Simulation summary

When Ta3RhPt2 (P4/mmm) is calculated with PET-MAD-S 1.6 (machine-learned potential), the elastic constant C44 is 99.83 GPa, the Poisson's ratio (Hill average) is 0.322, the longitudinal speed of sound in a polycrystal is 4.446 km/s, the transverse speed of sound in a polycrystal is 2.277 km/s and the elastic Debye temperature is 301.5 K. We ran PET-MAD-S 1.6 (machine-learned potential) on Ca3PtGa3Sn2 (P-62m, hexagonal) and found that its elastic constant C44 is 44.89 GPa, its Poisson's ratio (Hill average) is 0.275, its longitudinal speed of sound in a polycrystal is 3.992 km/s, its transverse speed of sound in a polycrystal is 2.225 km/s and its elastic Debye temperature is 260.2 K. We ran PET-MAD-S 1.6 (machine-learned potential) on Rh4Al (I4/m, tetragonal) and found that its elastic constant C44 is 138.6 GPa and its Poisson's ratio (Hill average) is 0.313. We ran PET-OMat-S (machine-learned potential) on GaGe2Sb (I-42d, tetragonal) and found that its elastic constant C44 is 35.80 GPa, its Poisson's ratio (Hill average) is 0.244, its Vickers hardness (empirical estimate) is 4.209 GPa, its longitudinal speed of sound in a polycrystal is 4.007 km/s, its transverse speed of sound in a polycrystal is 2.330 km/s and its elastic Debye temperature is 255.8 K. We ran WC on AgInSn (F-43m, cubic) and found that its elastic constant C44 is 12.94 GPa, its Poisson's ratio (Hill average) is 0.407, its longitudinal speed of sound in a polycrystal is 3.213 km/s, its transverse speed of sound in a polycrystal is 1.273 km/s and its elastic Debye temperature is 147.7 K. We ran MACE-MPA-0 (machine-learned potential) on TaCoNiSi3 (R3m) and found that its elastic constant C44 is 54.94 GPa, its Poisson's ratio (Hill average) is 0.358, its longitudinal speed of sound in a polycrystal is 5.811 km/s, its transverse speed of sound in a polycrystal is 2.733 km/s and its elastic Debye temperature is 377.5 K. We ran r2SCAN on Cs3AgO (P6_3/mmc, hexagonal) and found that its elastic constant C44 is 1.95 GPa, its Poisson's ratio (Hill average) is 0.275, its longitudinal speed of sound in a polycrystal is 1.758 km/s, its transverse speed of sound in a polycrystal is 0.980 km/s and its elastic Debye temperature is 94.36 K. When Y3RhGa3Si2 (P-62m) is calculated with PET-OMat-S (machine-learned potential), the elastic constant C44 is 77.40 GPa, the Poisson's ratio (Hill average) is 0.233, the longitudinal speed of sound in a polycrystal is 5.298 km/s, the transverse speed of sound in a polycrystal is 3.127 km/s and the elastic Debye temperature is 383.9 K. We ran MACE-MPA-0 (machine-learned potential) on YRhZn (P-62m) and found that its elastic constant C44 is 45.68 GPa, its Poisson's ratio (Hill average) is 0.328, its longitudinal speed of sound in a polycrystal is 4.110 km/s, its transverse speed of sound in a polycrystal is 2.080 km/s and its elastic Debye temperature is 259.2 K. When Mg2AgAlS4 (I-42m, tetragonal) is calculated with MACE-MPA-0 (machine-learned potential), the elastic constant C44 is 27.27 GPa, the Poisson's ratio (Hill average) is 0.357, the longitudinal speed of sound in a polycrystal is 5.357 km/s, the transverse speed of sound in a polycrystal is 2.524 km/s and the elastic Debye temperature is 300.0 K. When CaPbTe2 (P4/mmm, tetragonal) is calculated with r2SCAN, the elastic constant C44 is 15.40 GPa, the Poisson's ratio (Hill average) is 0.250, the longitudinal speed of sound in a polycrystal is 3.461 km/s, the transverse speed of sound in a polycrystal is 1.998 km/s and the elastic Debye temperature is 204.0 K. We ran SevenNet-0 (machine-learned potential) on Sc4InSnC2 (P-6m2) and found that its elastic constant C44 is 27.89 GPa, its Poisson's ratio (Hill average) is 0.338, its longitudinal speed of sound in a polycrystal is 5.245 km/s, its transverse speed of sound in a polycrystal is 2.595 km/s and its elastic Debye temperature is 326.9 K.